DFT results

Calculations on GaCo2Mn2Ge [#26] with r2SCAN yield a states at the Fermi level per eV per atom of its element (Mn 3d) of 0.30, a states at the Fermi level per eV per atom of its element (Co 3d) of 0.71, a states at the Fermi level per eV per atom of its element (Ga 4s) of 0.030, a states at the Fermi level per eV per atom of its element (Ga 4p) of 0.24, a states at the Fermi level per eV per atom of its element (Ge 4s) of 0.036 and a states at the Fermi level per eV per atom of its element (Ge 4p) of 0.22.
Calculations on Pt4Mg9Y11 [#65] with r2SCAN yield a states at the Fermi level per eV per atom of its element (Y 4d) of 1.27 and a states at the Fermi level per eV per atom of its element (Pt 5d) of 0.11.